First-principles data

| formula | space group | case | method | remark | result | measured |
|---|---|---|---|---|---|---|
| hcp germanium (0001) | #194 | t_film = 12.5 Å | PW91 | doubtful: it includes the strain energy of another functional's geometry | surface energy 0.50 J/m² | Ge (Fd-3m): surface energy = 1.06 J/m² ({111} implied) |
| SnSSe | Imma | (110) surface, 10.6 Å film | PBE+D3(BJ) | - | theoretical smallest direct gap 0.622 eV | - |
| ScInN2 | P2/m | - | PBE | - | electron effective mass 0.45 electron masses | - |
| monoclinic Ca₂Sr₃O₅ | #12 | neutral vacant Sr site (site 1 of 2), periodic cell with 30 atoms | RPBE | - | net spin moment of the cell 1.999 μB; largest spin moment on one atom 0.267 μB | - |
| tetragonal ZnHgCdMgTe₄ | #82 | - | PET-OMat-S (machine-learned potential) | - | elastic constant C44 20.70 GPa; highest zone-centre vibration of the computed cell 241.4 cm⁻¹; energy of mixing from MgCd2ZnTe4 and MgHg2ZnTe4 in the I-4 structure 0.361 meV/atom | - |
| hexagonal Ba₂RbPCl₂ (112̄0) | #187 | t_film = 4.5 Å | PBEsol | - | ionization energy 3.06 eV | - |
| MoSSe | - | two-dimensional structure | PBEsol | doubtful | ionization energy 6.05 eV | - |
| trigonal Cd₂EuAs₂ | #164 | - | PBEsol | - | largest spin moment on one atom 6.766 μB | - |
| rhombohedral Cd₂NF | #166 | - | PET-MAD-S 1.6 (machine-learned potential) | - | formation energy -0.63 eV per atom | - |
| LaLuTe₆ | - | two-dimensional structure, at an in-plane biaxial strain of +2.4% | PBEsol | doubtful | density of states within about 0.4 eV of the Fermi level 0.324 states/eV per atom | - |
| rhombohedral GaInLi₃ | #160 | - | PET-OMAD-S (machine-learned potential) | - | shear modulus (Hill average) 25.35 GPa; Young's modulus (Hill average) 61.41 GPa; elastic constant C11 86.31 GPa; elastic constant C12 17.60 GPa; elastic constant C13 6.61 GPa; elastic constant C33 85.10 GPa | - |
| monoclinic Zn₂MgO₃ | #8 | neutral O self-interstitial, pure-element reservoirs, 36-atom supercell | PBEsol | - | formation energy 1.35 eV | - |
| monoclinic V₂NbTaO₁₀ | #6 | O-site N (site 10 of 10), x_N = 5% | r²SCAN | - | theoretical widest gap near the Fermi level 0.737 eV; theoretical gap between filled and empty levels 0.557 eV | - |
| Sb2Te3 | Immm | Bi substituting for Te (site 2 of 4), 16.7% Bi | PBE | - | density of states within about 0.4 eV of the Fermi level 0.556 states/eV per atom | - |
| wurtzite GaN | P63mc | - | PBE | - | lattice constant a 3.221 Å; lattice constant c 5.248 Å; density 5.897 g/cm³; mean distance to the nearest neighbour 1.969 Å; shortest distance between two atoms 1.969 Å | a = 3.189, c = 5.186 Å (hexagonal), density = 6.1 g/cm³ (hexagonal, 293 K) |
| InAl2Sb3 | P3m1 | (11-20) surface, 4.4 Å film | PW91 | - | electron affinity 3.49 eV | - |